Relaxed structures from a DFT study of the etch step *SnF2 + HCl(g) → *SnF2-Cl + H (on 1 O) (HCl splitting its H-Cl bond) on fluorinated rutile SnO2(110), with 4.7 terminal F and 4.7 bridging F per nm²

They can include metastable forms, forms that only their symmetry keeps from distorting, and reference structures, such as a clean host or a free molecule. Many lattices were held, and may come from another functional. Learned potentials proposed many of the starting structures, and made any amorphous part.

A slab (1 Cl, 24 F, 1 H, 84 O and 48 Sn atoms), relaxed in r2SCAN+rVV10 with the first 78 atoms held:
158
Lattice="11.7086 0 0 4.0184 10.9974 0 0 0 30" pbc="T T F"
F 2.622 1.834 6.001
F 5.241 3.667 6.001
F 7.865 5.499 6.001
F 10.487 7.33 6.001
F 13.108 9.16 6
F 4.019 10.996 6
F 7.162 0.92 6.77
F 9.783 2.751 6.77
F 12.404 4.586 6.769
F 3.317 6.419 6.77
F 5.939 8.251 6.77
F 8.559 10.085 6.769
Sn 11.705 0.003 7.896
Sn 2.618 1.837 7.897
Sn 5.239 3.67 7.898
Sn 7.86 5.502 7.898
Sn 10.481 7.336 7.897
Sn 13.102 9.168 7.897
O 9.626 0.187 8.003
O 4.697 1.655 8.011
O 12.247 2.02 8.004
O 7.318 3.487 8.01
O 3.159 3.853 8.006
O 9.939 5.321 8.011
O 5.781 5.686 8.006
O 12.56 7.154 8.012
O 8.402 7.519 8.005
O 3.473 8.987 8.01
O 11.023 9.352 8.005
O 6.094 10.82 8.011
Sn 5.851 0.004 8.1
Sn 8.472 1.837 8.101
Sn 11.093 3.67 8.098
Sn 13.714 5.503 8.1
Sn 4.627 7.336 8.1
Sn 7.248 9.169 8.099
O 7.161 0.921 9.353
O 9.782 2.755 9.352
O 12.402 4.587 9.352
O 3.316 6.42 9.352
O 5.937 8.254 9.352
O 8.558 10.087 9.352
O 11.704 0.006 9.982
O 2.617 1.838 9.983
O 5.239 3.671 9.983
O 7.86 5.503 9.983
O 10.481 7.336 9.983
O 13.102 9.17 9.983
Sn 1.308 0.92 11.277
Sn 3.929 2.753 11.277
Sn 6.55 4.586 11.278
Sn 9.171 6.419 11.278
Sn 11.792 8.252 11.277
Sn 14.413 10.085 11.277
O 9.217 0.772 11.363
Sn 7.162 0.921 11.416
O 5.106 1.071 11.364
O 11.839 2.604 11.364
Sn 9.783 2.753 11.415
O 7.727 2.903 11.363
O 2.751 4.437 11.364
Sn 12.404 4.586 11.414
O 10.348 4.736 11.364
O 5.373 6.27 11.362
Sn 3.317 6.42 11.415
O 12.969 6.569 11.362
O 7.994 8.103 11.363
Sn 5.938 8.252 11.415
O 3.882 8.402 11.363
O 10.614 9.936 11.362
Sn 8.559 10.085 11.415
O 6.503 10.235 11.362
O 11.706 0.004 12.594
O 2.618 1.837 12.595
O 5.239 3.671 12.595
O 7.86 5.504 12.595
O 10.482 7.336 12.595
O 13.102 9.169 12.594
O 7.161 0.924 13.461
O 9.78 2.754 13.459
O 12.403 4.587 13.457
O 3.318 6.422 13.457
O 5.939 8.256 13.459
O 8.557 10.088 13.46
Sn 11.704 0.008 14.634
Sn 2.616 1.84 14.636
Sn 5.239 3.674 14.636
Sn 7.858 5.506 14.635
Sn 10.482 7.341 14.639
Sn 13.099 9.171 14.639
O 9.648 0.156 14.697
O 4.672 1.692 14.691
O 12.268 1.991 14.69
O 7.294 3.524 14.688
O 3.182 3.823 14.691
O 9.914 5.358 14.692
O 5.802 5.657 14.69
O 12.537 7.188 14.682
O 8.425 7.489 14.697
O 3.448 9.023 14.691
O 11.044 9.323 14.686
O 6.07 10.855 14.688
Sn 5.849 0.008 14.783
Sn 8.47 1.84 14.785
Sn 11.09 3.674 14.778
Sn 13.713 5.506 14.774
Sn 4.626 7.342 14.779
Sn 7.248 9.173 14.785
O 7.158 0.925 16.084
O 9.78 2.763 16.081
O 12.4 4.595 16.074
O 3.312 6.427 16.074
O 5.932 8.259 16.081
O 8.558 10.091 16.084
O 0.002 0.008 16.702
O 2.615 1.836 16.704
O 5.243 3.674 16.704
O 7.857 5.501 16.702
O 10.494 7.344 16.708
O 13.093 9.161 16.708
Sn 9.169 6.424 17.946
Sn 14.411 10.09 17.946
O 9.24 0.749 18.049
Sn 1.307 0.924 17.968
Sn 3.929 2.756 17.953
O 2.774 4.408 18.034
Sn 6.549 4.59 17.969
O 8.01 8.076 18.049
Sn 11.791 8.256 17.998
O 5.082 1.107 18.062
O 11.861 2.576 18.06
O 7.702 2.941 18.066
O 10.331 4.774 18.067
O 5.394 6.241 18.061
O 12.946 6.604 18.077
O 3.855 8.433 18.066
O 10.636 9.908 18.071
O 6.478 10.273 18.066
Sn 7.162 0.924 18.178
Sn 9.78 2.759 18.174
Sn 12.405 4.587 18.16
Sn 3.318 6.42 18.161
Sn 5.936 8.258 18.173
Sn 8.558 10.088 18.178
F 11.702 0.005 19.294
F 2.617 1.853 19.3
F 5.227 3.678 19.3
F 7.864 5.508 19.295
F 10.444 7.341 19.295
F 13.114 9.207 19.295
F 7.165 0.938 20.082
F 9.792 2.766 20.078
F 12.466 4.576 20.073
F 3.309 6.364 20.073
F 5.932 8.255 20.078
F 8.55 10.095 20.082
H 13.089 6.364 21.293
Cl 12.41 7.357 21.75

A slab (1 Cl, 24 F, 1 H, 84 O and 48 Sn atoms), relaxed in r2SCAN+rVV10 with the first 78 atoms held:
158
Lattice="11.7086 0 0 4.0184 10.9974 0 0 0 30" pbc="T T F"
F 2.622 1.834 6.001
F 5.241 3.667 6.001
F 7.865 5.499 6.001
F 10.487 7.33 6.001
F 13.108 9.16 6
F 4.019 10.996 6
F 7.162 0.92 6.77
F 9.783 2.751 6.77
F 12.404 4.586 6.769
F 3.317 6.419 6.77
F 5.939 8.251 6.77
F 8.559 10.085 6.769
Sn 11.705 0.003 7.896
Sn 2.618 1.837 7.897
Sn 5.239 3.67 7.898
Sn 7.86 5.502 7.898
Sn 10.481 7.336 7.897
Sn 13.102 9.168 7.897
O 9.626 0.187 8.003
O 4.697 1.655 8.011
O 12.247 2.02 8.004
O 7.318 3.487 8.01
O 3.159 3.853 8.006
O 9.939 5.321 8.011
O 5.781 5.686 8.006
O 12.56 7.154 8.012
O 8.402 7.519 8.005
O 3.473 8.987 8.01
O 11.023 9.352 8.005
O 6.094 10.82 8.011
Sn 5.851 0.004 8.1
Sn 8.472 1.837 8.101
Sn 11.093 3.67 8.098
Sn 13.714 5.503 8.1
Sn 4.627 7.336 8.1
Sn 7.248 9.169 8.099
O 7.161 0.921 9.353
O 9.782 2.755 9.352
O 12.402 4.587 9.352
O 3.316 6.42 9.352
O 5.937 8.254 9.352
O 8.558 10.087 9.352
O 11.704 0.006 9.982
O 2.617 1.838 9.983
O 5.239 3.671 9.983
O 7.86 5.503 9.983
O 10.481 7.336 9.983
O 13.102 9.17 9.983
Sn 1.308 0.92 11.277
Sn 3.929 2.753 11.277
Sn 6.55 4.586 11.278
Sn 9.171 6.419 11.278
Sn 11.792 8.252 11.277
Sn 14.413 10.085 11.277
O 9.217 0.772 11.363
Sn 7.162 0.921 11.416
O 5.106 1.071 11.364
O 11.839 2.604 11.364
Sn 9.783 2.753 11.415
O 7.727 2.903 11.363
O 2.751 4.437 11.364
Sn 12.404 4.586 11.414
O 10.348 4.736 11.364
O 5.373 6.27 11.362
Sn 3.317 6.42 11.415
O 12.969 6.569 11.362
O 7.994 8.103 11.363
Sn 5.938 8.252 11.415
O 3.882 8.402 11.363
O 10.614 9.936 11.362
Sn 8.559 10.085 11.415
O 6.503 10.235 11.362
O 11.706 0.004 12.594
O 2.618 1.837 12.595
O 5.239 3.671 12.595
O 7.86 5.504 12.595
O 10.482 7.336 12.595
O 13.102 9.169 12.594
O 7.172 0.916 13.455
O 9.785 2.739 13.454
O 12.408 4.569 13.452
O 3.333 6.411 13.452
O 5.951 8.246 13.454
O 8.561 10.075 13.455
Sn -0.001 0.001 14.617
Sn 2.619 1.832 14.631
Sn 5.245 3.668 14.631
Sn 7.864 5.5 14.618
O 12.55 7.17 14.636
O 4.672 1.692 14.67
O 12.269 1.992 14.694
O 7.296 3.518 14.655
O 3.185 3.818 14.695
O 9.929 5.37 14.705
Sn 2.012 5.495 14.742
O 5.801 5.656 14.694
Sn 10.508 7.346 14.696
O 3.432 9.014 14.704
Sn 13.085 9.149 14.696
O 11.043 9.325 14.689
O 6.075 10.851 14.655
Sn 5.848 0.01 14.764
O 9.645 0.136 14.753
Sn 8.471 1.833 14.787
Sn 11.089 3.673 14.764
Sn 4.627 7.342 14.764
O 8.445 7.485 14.753
Sn 7.255 9.17 14.787
O 7.128 0.944 16.068
O 9.767 2.801 16.052
O 12.404 4.626 16.066
O 3.281 6.434 16.066
O 5.901 8.285 16.052
O 8.551 10.126 16.068
O 2.628 1.816 16.696
O 5.258 3.655 16.696
O 7.87 5.431 16.661
O 4.082 10.969 16.66
O 10.642 7.345 16.814
O 13.041 9.023 16.814
Sn 9.17 6.411 17.832
Sn 14.424 10.085 17.831
O 9.25 0.782 17.869
Sn 3.949 2.727 17.942
O 7.975 8.078 17.87
Sn 1.325 0.895 17.963
O 11.855 2.514 17.986
O 2.79 4.385 17.975
Sn 6.57 4.563 17.964
O 10.357 4.746 18.048
O 5.454 6.226 17.987
O 3.872 8.399 18.048
O 5.093 1.091 18.094
Sn 9.773 2.748 18.143
O 7.703 2.928 18.08
Sn 12.417 4.46 18.114
Sn 3.433 6.366 18.114
Sn 5.949 8.262 18.143
O 10.62 9.931 18.074
O 6.491 10.267 18.08
Sn 7.185 0.916 18.156
Sn 8.558 10.063 18.157
O 12.99 6.542 18.388
Sn 11.743 8.326 18.434
F 7.874 5.503 19.237
F 15.722 10.991 19.236
F 2.608 1.866 19.289
F 5.218 3.691 19.289
F 10.012 7.362 19.334
F 13.241 9.622 19.333
H 12.996 6.534 19.417
F 9.857 2.686 20.044
F 12.51 4.488 20.023
F 3.377 6.29 20.023
F 5.979 8.167 20.044
F 7.26 0.899 20.059
F 8.554 9.992 20.06
Cl 12.159 7.732 20.776

A slab (1 Cl, 24 F, 1 H, 84 O and 48 Sn atoms), relaxed in r2SCAN+rVV10 with the first 78 atoms held:
158
Lattice="11.7086 0 0 4.0184 10.9974 0 0 0 30" pbc="T T F"
F 2.622 1.834 6.001
F 5.241 3.667 6.001
F 7.865 5.499 6.001
F 10.487 7.33 6.001
F 13.108 9.16 6
F 4.019 10.996 6
F 7.162 0.92 6.77
F 9.783 2.751 6.77
F 12.404 4.586 6.769
F 3.317 6.419 6.77
F 5.939 8.251 6.77
F 8.559 10.085 6.769
Sn 11.705 0.003 7.896
Sn 2.618 1.837 7.897
Sn 5.239 3.67 7.898
Sn 7.86 5.502 7.898
Sn 10.481 7.336 7.897
Sn 13.102 9.168 7.897
O 9.626 0.187 8.003
O 4.697 1.655 8.011
O 12.247 2.02 8.004
O 7.318 3.487 8.01
O 3.159 3.853 8.006
O 9.939 5.321 8.011
O 5.781 5.686 8.006
O 12.56 7.154 8.012
O 8.402 7.519 8.005
O 3.473 8.987 8.01
O 11.023 9.352 8.005
O 6.094 10.82 8.011
Sn 5.851 0.004 8.1
Sn 8.472 1.837 8.101
Sn 11.093 3.67 8.098
Sn 13.714 5.503 8.1
Sn 4.627 7.336 8.1
Sn 7.248 9.169 8.099
O 7.161 0.921 9.353
O 9.782 2.755 9.352
O 12.402 4.587 9.352
O 3.316 6.42 9.352
O 5.937 8.254 9.352
O 8.558 10.087 9.352
O 11.704 0.006 9.982
O 2.617 1.838 9.983
O 5.239 3.671 9.983
O 7.86 5.503 9.983
O 10.481 7.336 9.983
O 13.102 9.17 9.983
Sn 1.308 0.92 11.277
Sn 3.929 2.753 11.277
Sn 6.55 4.586 11.278
Sn 9.171 6.419 11.278
Sn 11.792 8.252 11.277
Sn 14.413 10.085 11.277
O 9.217 0.772 11.363
Sn 7.162 0.921 11.416
O 5.106 1.071 11.364
O 11.839 2.604 11.364
Sn 9.783 2.753 11.415
O 7.727 2.903 11.363
O 2.751 4.437 11.364
Sn 12.404 4.586 11.414
O 10.348 4.736 11.364
O 5.373 6.27 11.362
Sn 3.317 6.42 11.415
O 12.969 6.569 11.362
O 7.994 8.103 11.363
Sn 5.938 8.252 11.415
O 3.882 8.402 11.363
O 10.614 9.936 11.362
Sn 8.559 10.085 11.415
O 6.503 10.235 11.362
O 11.706 0.004 12.594
O 2.618 1.837 12.595
O 5.239 3.671 12.595
O 7.86 5.504 12.595
O 10.482 7.336 12.595
O 13.102 9.169 12.594
O 7.163 0.924 13.458
O 9.784 2.757 13.46
O 12.404 4.587 13.46
O 3.318 6.42 13.461
O 5.935 8.252 13.459
O 8.557 10.087 13.457
Sn 11.706 0.005 14.634
Sn 2.618 1.837 14.635
Sn 5.24 3.671 14.636
Sn 7.86 5.504 14.634
Sn 10.485 7.338 14.639
Sn 13.101 9.168 14.64
O 9.65 0.153 14.692
O 4.675 1.688 14.691
O 12.272 1.988 14.688
O 7.296 3.52 14.69
O 3.184 3.819 14.691
O 9.917 5.355 14.698
O 5.804 5.653 14.688
O 12.54 7.186 14.686
O 8.427 7.486 14.691
O 3.45 9.02 14.697
O 11.046 9.321 14.68
O 6.072 10.852 14.689
Sn 5.853 0.005 14.774
Sn 8.475 1.838 14.781
Sn 11.096 3.672 14.785
Sn 13.715 5.503 14.784
Sn 4.626 7.336 14.787
Sn 7.248 9.168 14.776
O 7.163 0.916 16.078
O 9.787 2.748 16.08
O 12.408 4.587 16.085
O 3.317 6.418 16.085
O 5.943 8.252 16.082
O 8.562 10.083 16.073
O 11.711 0.009 16.701
O 2.617 1.837 16.703
O 5.24 3.673 16.704
O 7.852 5.507 16.699
O 10.491 7.351 16.707
O 13.089 9.167 16.709
Sn 9.173 6.417 17.94
Sn 14.417 10.084 17.947
Sn 1.31 0.922 17.964
O 5.08 1.1 18.045
Sn 3.928 2.756 17.956
O 7.707 2.938 18.049
Sn 6.551 4.586 17.965
O 10.326 4.763 18.042
Sn 11.793 8.254 18
O 9.239 0.738 18.063
O 11.866 2.572 18.066
O 2.774 4.405 18.065
O 5.399 6.237 18.064
O 12.949 6.604 18.071
O 8.022 8.077 18.066
O 3.867 8.434 18.051
O 10.636 9.905 18.083
O 6.486 10.27 18.065
Sn 7.163 0.925 18.166
Sn 9.786 2.753 18.172
Sn 12.403 4.589 18.181
Sn 3.318 6.421 18.179
Sn 5.941 8.251 18.175
Sn 8.558 10.088 18.156
F 11.707 0.001 19.293
F 2.624 1.836 19.3
F 5.24 3.664 19.298
F 7.866 5.505 19.291
F 10.467 7.295 19.29
F 13.142 9.17 19.297
F 7.113 0.964 20.071
F 9.782 2.76 20.076
F 12.4 4.602 20.085
F 3.334 6.422 20.083
F 5.952 8.265 20.079
F 8.569 10.121 20.08
H 10.054 9.714 21.225
Cl 11.076 9.082 21.696

A slab (1 Cl, 24 F, 1 H, 84 O and 48 Sn atoms), relaxed in r2SCAN+rVV10 with the first 78 atoms held:
158
Lattice="11.7086 0 0 4.0184 10.9974 0 0 0 30" pbc="T T F"
F 2.622 1.834 6.001
F 5.241 3.667 6.001
F 7.865 5.499 6.001
F 10.487 7.33 6.001
F 13.108 9.16 6
F 4.019 10.996 6
F 7.162 0.92 6.77
F 9.783 2.751 6.77
F 12.404 4.586 6.769
F 3.317 6.419 6.77
F 5.939 8.251 6.77
F 8.559 10.085 6.769
Sn 11.705 0.003 7.896
Sn 2.618 1.837 7.897
Sn 5.239 3.67 7.898
Sn 7.86 5.502 7.898
Sn 10.481 7.336 7.897
Sn 13.102 9.168 7.897
O 9.626 0.187 8.003
O 4.697 1.655 8.011
O 12.247 2.02 8.004
O 7.318 3.487 8.01
O 3.159 3.853 8.006
O 9.939 5.321 8.011
O 5.781 5.686 8.006
O 12.56 7.154 8.012
O 8.402 7.519 8.005
O 3.473 8.987 8.01
O 11.023 9.352 8.005
O 6.094 10.82 8.011
Sn 5.851 0.004 8.1
Sn 8.472 1.837 8.101
Sn 11.093 3.67 8.098
Sn 13.714 5.503 8.1
Sn 4.627 7.336 8.1
Sn 7.248 9.169 8.099
O 7.161 0.921 9.353
O 9.782 2.755 9.352
O 12.402 4.587 9.352
O 3.316 6.42 9.352
O 5.937 8.254 9.352
O 8.558 10.087 9.352
O 11.704 0.006 9.982
O 2.617 1.838 9.983
O 5.239 3.671 9.983
O 7.86 5.503 9.983
O 10.481 7.336 9.983
O 13.102 9.17 9.983
Sn 1.308 0.92 11.277
Sn 3.929 2.753 11.277
Sn 6.55 4.586 11.278
Sn 9.171 6.419 11.278
Sn 11.792 8.252 11.277
Sn 14.413 10.085 11.277
O 9.217 0.772 11.363
Sn 7.162 0.921 11.416
O 5.106 1.071 11.364
O 11.839 2.604 11.364
Sn 9.783 2.753 11.415
O 7.727 2.903 11.363
O 2.751 4.437 11.364
Sn 12.404 4.586 11.414
O 10.348 4.736 11.364
O 5.373 6.27 11.362
Sn 3.317 6.42 11.415
O 12.969 6.569 11.362
O 7.994 8.103 11.363
Sn 5.938 8.252 11.415
O 3.882 8.402 11.363
O 10.614 9.936 11.362
Sn 8.559 10.085 11.415
O 6.503 10.235 11.362
O 11.706 0.004 12.594
O 2.618 1.837 12.595
O 5.239 3.671 12.595
O 7.86 5.504 12.595
O 10.482 7.336 12.595
O 13.102 9.169 12.594
O 7.162 0.924 13.458
O 9.784 2.756 13.46
O 12.404 4.587 13.46
O 3.318 6.421 13.461
O 5.936 8.253 13.46
O 8.557 10.087 13.458
Sn 11.706 0.005 14.634
Sn 2.618 1.838 14.635
Sn 5.241 3.671 14.636
Sn 7.861 5.504 14.635
Sn 10.484 7.338 14.64
Sn 13.102 9.167 14.639
O 9.65 0.153 14.691
O 4.675 1.688 14.692
O 12.271 1.988 14.688
O 7.297 3.521 14.69
O 3.184 3.82 14.691
O 9.917 5.355 14.697
O 5.805 5.654 14.688
O 12.539 7.185 14.688
O 8.427 7.486 14.692
O 3.45 9.02 14.697
O 11.046 9.32 14.683
O 6.072 10.852 14.69
Sn 5.852 0.005 14.778
Sn 8.475 1.837 14.779
Sn 11.095 3.672 14.785
Sn 13.716 5.503 14.783
Sn 4.628 7.336 14.786
Sn 7.248 9.168 14.78
O 7.166 0.916 16.078
O 9.785 2.75 16.081
O 12.407 4.588 16.084
O 3.317 6.419 16.084
O 5.944 8.25 16.084
O 8.563 10.081 16.078
O 11.707 0.009 16.701
O 2.616 1.839 16.702
O 5.242 3.676 16.703
O 7.857 5.506 16.702
O 10.489 7.349 16.709
O 13.091 9.167 16.709
Sn 9.174 6.419 17.949
Sn 14.416 10.084 17.949
Sn 1.309 0.922 17.962
O 5.084 1.105 18.036
Sn 3.929 2.756 17.954
Sn 6.551 4.587 17.966
Sn 11.793 8.253 17.997
O 9.236 0.737 18.068
O 11.864 2.571 18.061
O 7.705 2.936 18.057
O 2.776 4.406 18.06
O 10.327 4.764 18.052
O 5.399 6.238 18.066
O 12.948 6.601 18.072
O 8.023 8.077 18.074
O 3.866 8.434 18.052
O 10.637 9.906 18.084
O 6.484 10.269 18.058
Sn 7.161 0.925 18.166
Sn 9.786 2.753 18.172
Sn 12.405 4.587 18.18
Sn 3.319 6.421 18.179
Sn 5.941 8.252 18.177
Sn 8.558 10.09 18.165
F 11.707 0.002 19.292
F 2.625 1.838 19.296
F 5.239 3.667 19.297
F 7.866 5.503 19.295
F 10.473 7.302 19.296
F 13.14 9.168 19.296
F 7.099 0.947 20.077
F 9.778 2.753 20.076
F 12.413 4.573 20.083
F 3.332 6.418 20.082
F 5.948 8.27 20.082
F 8.562 10.16 20.078
H 10.418 10.103 21.3
Cl 11.16 9.145 21.732

A slab (1 Cl, 24 F, 1 H, 84 O and 48 Sn atoms), relaxed in r2SCAN+rVV10 with the first 78 atoms held:
158
Lattice="11.7086 0 0 4.0184 10.9974 0 0 0 30" pbc="T T F"
F 2.622 1.834 6.001
F 5.241 3.667 6.001
F 7.865 5.499 6.001
F 10.487 7.33 6.001
F 13.108 9.16 6
F 4.019 10.996 6
F 7.162 0.92 6.77
F 9.783 2.751 6.77
F 12.404 4.586 6.769
F 3.317 6.419 6.77
F 5.939 8.251 6.77
F 8.559 10.085 6.769
Sn 11.705 0.003 7.896
Sn 2.618 1.837 7.897
Sn 5.239 3.67 7.898
Sn 7.86 5.502 7.898
Sn 10.481 7.336 7.897
Sn 13.102 9.168 7.897
O 9.626 0.187 8.003
O 4.697 1.655 8.011
O 12.247 2.02 8.004
O 7.318 3.487 8.01
O 3.159 3.853 8.006
O 9.939 5.321 8.011
O 5.781 5.686 8.006
O 12.56 7.154 8.012
O 8.402 7.519 8.005
O 3.473 8.987 8.01
O 11.023 9.352 8.005
O 6.094 10.82 8.011
Sn 5.851 0.004 8.1
Sn 8.472 1.837 8.101
Sn 11.093 3.67 8.098
Sn 13.714 5.503 8.1
Sn 4.627 7.336 8.1
Sn 7.248 9.169 8.099
O 7.161 0.921 9.353
O 9.782 2.755 9.352
O 12.402 4.587 9.352
O 3.316 6.42 9.352
O 5.937 8.254 9.352
O 8.558 10.087 9.352
O 11.704 0.006 9.982
O 2.617 1.838 9.983
O 5.239 3.671 9.983
O 7.86 5.503 9.983
O 10.481 7.336 9.983
O 13.102 9.17 9.983
Sn 1.308 0.92 11.277
Sn 3.929 2.753 11.277
Sn 6.55 4.586 11.278
Sn 9.171 6.419 11.278
Sn 11.792 8.252 11.277
Sn 14.413 10.085 11.277
O 9.217 0.772 11.363
Sn 7.162 0.921 11.416
O 5.106 1.071 11.364
O 11.839 2.604 11.364
Sn 9.783 2.753 11.415
O 7.727 2.903 11.363
O 2.751 4.437 11.364
Sn 12.404 4.586 11.414
O 10.348 4.736 11.364
O 5.373 6.27 11.362
Sn 3.317 6.42 11.415
O 12.969 6.569 11.362
O 7.994 8.103 11.363
Sn 5.938 8.252 11.415
O 3.882 8.402 11.363
O 10.614 9.936 11.362
Sn 8.559 10.085 11.415
O 6.503 10.235 11.362
O 11.706 0.004 12.594
O 2.618 1.837 12.595
O 5.239 3.671 12.595
O 7.86 5.504 12.595
O 10.482 7.336 12.595
O 13.102 9.169 12.594
O 7.156 0.924 13.448
O 8.559 10.093 13.447
O 9.784 2.761 13.451
O 12.394 4.579 13.457
O 3.329 6.426 13.457
O 5.932 8.254 13.451
Sn 11.696 0.014 14.619
Sn 2.616 1.835 14.629
Sn 5.244 3.671 14.63
Sn 7.856 5.516 14.62
O 9.636 0.135 14.718
O 4.669 1.696 14.685
O 12.268 2.001 14.678
O 7.299 3.531 14.671
O 3.183 3.822 14.682
O 9.922 5.368 14.738
Sn 2.011 5.497 14.737
O 5.793 5.66 14.678
O 12.547 7.174 14.653
Sn 10.504 7.352 14.696
O 8.449 7.493 14.719
O 3.436 9.019 14.737
Sn 13.082 9.154 14.696
O 11.04 9.329 14.675
O 6.061 10.854 14.67
Sn 5.847 0.012 14.777
Sn 8.468 1.838 14.754
Sn 11.085 3.676 14.785
Sn 4.626 7.346 14.786
Sn 7.25 9.175 14.753
O 7.145 0.964 16.045
O 9.796 2.707 16.05
O 5.979 8.224 16.049
O 8.525 10.117 16.045
O 12.419 4.626 16.077
O 3.276 6.42 16.077
O 0.016 0.023 16.665
O 2.593 1.864 16.694
O 5.226 3.705 16.695
O 7.837 5.493 16.667
O 10.62 7.372 16.816
O 13.023 9.053 16.815
Sn 3.916 2.774 17.937
O 10.333 4.666 17.918
Sn 9.198 6.375 17.854
O 3.955 8.394 17.917
O 10.573 9.998 17.89
Sn 14.447 10.047 17.853
O 9.222 0.7 18.021
Sn 1.325 0.894 17.958
O 5.057 1.142 18.009
O 7.715 2.93 18.002
O 2.753 4.438 18.037
Sn 6.572 4.562 17.961
O 8.062 8.075 18.023
O 6.483 10.257 18
Sn 7.139 0.949 18.131
O 11.864 2.516 18.057
Sn 9.776 2.688 18.14
Sn 12.373 4.487 18.126
O 5.449 6.217 18.06
Sn 3.423 6.417 18.126
Sn 6.004 8.238 18.139
Sn 8.542 10.118 18.131
Sn 11.691 8.398 18.41
O 12.932 6.625 18.473
F 7.888 5.467 19.245
F 4.04 10.967 19.242
F 2.61 1.864 19.284
F 5.219 3.687 19.286
F 10.36 6.874 19.352
F 13.58 9.126 19.35
H 13.032 6.483 19.454
F 7.108 1.067 20.031
F 9.808 2.755 20.043
F 12.434 4.624 20.039
F 3.274 6.411 20.039
F 5.931 8.238 20.043
F 8.446 10.192 20.031
Cl 11.307 8.949 20.677

A slab (1 Cl, 24 F, 1 H, 84 O and 48 Sn atoms), relaxed in r2SCAN+rVV10 with the first 78 atoms held:
158
Lattice="11.7086 0 0 4.0184 10.9974 0 0 0 30" pbc="T T F"
F 2.622 1.834 6.001
F 5.241 3.667 6.001
F 7.865 5.499 6.001
F 10.487 7.33 6.001
F 13.108 9.16 6
F 4.019 10.996 6
F 7.162 0.92 6.77
F 9.783 2.751 6.77
F 12.404 4.586 6.769
F 3.317 6.419 6.77
F 5.939 8.251 6.77
F 8.559 10.085 6.769
Sn 11.705 0.003 7.896
Sn 2.618 1.837 7.897
Sn 5.239 3.67 7.898
Sn 7.86 5.502 7.898
Sn 10.481 7.336 7.897
Sn 13.102 9.168 7.897
O 9.626 0.187 8.003
O 4.697 1.655 8.011
O 12.247 2.02 8.004
O 7.318 3.487 8.01
O 3.159 3.853 8.006
O 9.939 5.321 8.011
O 5.781 5.686 8.006
O 12.56 7.154 8.012
O 8.402 7.519 8.005
O 3.473 8.987 8.01
O 11.023 9.352 8.005
O 6.094 10.82 8.011
Sn 5.851 0.004 8.1
Sn 8.472 1.837 8.101
Sn 11.093 3.67 8.098
Sn 13.714 5.503 8.1
Sn 4.627 7.336 8.1
Sn 7.248 9.169 8.099
O 7.161 0.921 9.353
O 9.782 2.755 9.352
O 12.402 4.587 9.352
O 3.316 6.42 9.352
O 5.937 8.254 9.352
O 8.558 10.087 9.352
O 11.704 0.006 9.982
O 2.617 1.838 9.983
O 5.239 3.671 9.983
O 7.86 5.503 9.983
O 10.481 7.336 9.983
O 13.102 9.17 9.983
Sn 1.308 0.92 11.277
Sn 3.929 2.753 11.277
Sn 6.55 4.586 11.278
Sn 9.171 6.419 11.278
Sn 11.792 8.252 11.277
Sn 14.413 10.085 11.277
O 9.217 0.772 11.363
Sn 7.162 0.921 11.416
O 5.106 1.071 11.364
O 11.839 2.604 11.364
Sn 9.783 2.753 11.415
O 7.727 2.903 11.363
O 2.751 4.437 11.364
Sn 12.404 4.586 11.414
O 10.348 4.736 11.364
O 5.373 6.27 11.362
Sn 3.317 6.42 11.415
O 12.969 6.569 11.362
O 7.994 8.103 11.363
Sn 5.938 8.252 11.415
O 3.882 8.402 11.363
O 10.614 9.936 11.362
Sn 8.559 10.085 11.415
O 6.503 10.235 11.362
O 11.706 0.004 12.594
O 2.618 1.837 12.595
O 5.239 3.671 12.595
O 7.86 5.504 12.595
O 10.482 7.336 12.595
O 13.102 9.169 12.594
O 7.158 0.94 13.453
O 9.779 2.769 13.453
O 12.393 4.594 13.453
O 3.315 6.434 13.453
O 5.925 8.262 13.453
O 8.543 10.097 13.452
Sn 11.701 0.011 14.617
Sn 2.612 1.842 14.63
Sn 5.239 3.678 14.631
Sn 7.857 5.51 14.618
O 11.034 9.338 14.636
Sn 5.845 0.015 14.743
O 9.636 0.141 14.705
O 4.672 1.692 14.695
O 12.269 1.993 14.654
O 7.297 3.519 14.693
O 3.186 3.818 14.668
O 5.8 5.657 14.654
O 12.541 7.183 14.688
Sn 10.499 7.359 14.696
O 8.443 7.494 14.705
Sn 13.077 9.161 14.696
O 6.074 10.851 14.693
Sn 8.476 1.837 14.765
Sn 11.093 3.678 14.784
O 9.92 5.374 14.751
Sn 2.009 5.5 14.758
Sn 4.622 7.339 14.784
O 3.431 9.024 14.751
Sn 7.249 9.167 14.764
O 7.161 0.885 16.068
O 9.798 2.711 16.051
O 12.437 4.568 16.061
O 3.324 6.384 16.062
O 5.975 8.225 16.051
O 8.595 10.075 16.068
O 11.696 0.08 16.661
O 2.6 1.854 16.695
O 5.232 3.695 16.695
O 7.795 5.539 16.661
O 10.543 7.485 16.815
O 12.943 9.164 16.815
Sn 9.162 6.422 17.834
Sn 14.416 10.097 17.833
Sn 3.909 2.784 17.938
O 10.318 4.729 17.865
O 3.901 8.43 17.865
Sn 1.288 0.949 17.963
O 5.068 1.127 17.976
O 7.712 2.997 17.989
Sn 6.533 4.616 17.965
O 6.423 10.283 17.986
O 9.211 0.766 18.051
Sn 7.149 1.051 18.116
O 11.863 2.583 18.072
Sn 9.793 2.763 18.142
O 2.766 4.42 18.081
Sn 12.382 4.595 18.147
O 5.387 6.243 18.073
Sn 3.319 6.445 18.147
O 12.966 6.577 18.072
O 8.004 8.109 18.051
Sn 5.927 8.248 18.141
Sn 8.443 10.143 18.115
Sn 11.843 8.182 18.434
O 10.594 9.968 18.387
F 11.697 0.005 19.236
F 7.865 5.513 19.238
F 2.638 1.825 19.287
F 5.246 3.649 19.288
F 10.349 6.882 19.334
F 13.576 9.141 19.334
H 10.591 9.972 19.416
F 7.059 1.026 20.025
F 9.722 2.838 20.043
F 5.885 8.348 20.042
F 8.5 10.222 20.024
F 12.323 4.601 20.051
F 3.337 6.507 20.051
Cl 11.422 8.783 20.774
